Formula	Space group	Functional	Remark	Result
CoPd3Ti4	P4/mmm	r2SCAN	-	cobalt electric field gradient (Vzz) 0.99 ×10²¹ V/m²; EFG asymmetry (Co) 0.00; modulus of the cobalt nuclear quadrupole coupling e²Qq/h 10.1 MHz; highest Co NQR frequency 2.16 MHz
Al3Cu2FeHf2Zr	Amm2	r2SCAN	-	number of 3d electrons per copper atom in filled states 9.6; Cu 3d-band center vs. EF (occupied states) -3.65 eV; number of 3p electrons per aluminum atom in filled states 2.5; Al 3p-band center vs. EF (occupied states) -3.03 eV
ClH6N2Zn	C2/c	r²SCAN+rVV10	-	visible light transmittance of a 10 nm film 97 %; hyperbolic spectral bandwidth Δ(ħω) 1.36 eV; ⟨ε2^inter⟩ (800–2500 nm) 0.00
AuRbTe3Y	Cmcm	r²SCAN+rVV10	-	cell volume per atom 33.0 Å³/atom
Mn2TiGa	P4/mmm	r2SCAN	-	fractional change in magnetic moment per fractional change in volume 1.66; bulk modulus B 105 GPa
TiCrPt6	P4/mmm	r2SCAN	-	elastic modulus c11 354 GPa; elastic modulus c12 193 GPa; elastic modulus c13 189 GPa; elastic modulus c33 356 GPa; elastic modulus c44 121 GPa; elastic modulus c66 134 GPa
FeRhSe2	P-4m2	r²SCAN+rVV10	-	cell volume per atom 20.0 Å³/atom
CuIr2Zn	C2/m	r2SCAN	-	minimum iridium–copper bond distance d_min 2.62 Å; minimum iridium–zinc bond distance d_min 2.62 Å
Ru2ScZr	Fm-3m	r2SCAN	-	optical absorption per unit volume of a small spherical particle in water between 400 and 700 nm 12 μm²/μm³; optical absorption per unit volume of a small spherical particle in water between 700 and 1350 nm 6.6 μm²/μm³
CuNi4Se8	F-43m	r2SCAN	metallic, and in good metals electrons carry most of the heat	bulk-to-shear modulus ratio 2.57; speed of longitudinal sound waves 3.96 km/s; transverse speed of sound 2.00 km/s; average elastic wave velocity vm 2.24 km/s; Debye temperature 250 K; κL,min 0.62 W/(m K)
Ca3Mg4Rh4	Immm	r2SCAN	-	DOS(EF) 0.42 per eV per atom
As2HfTi2	P4/mbm	r2SCAN	-	formation energy -0.94 eV/atom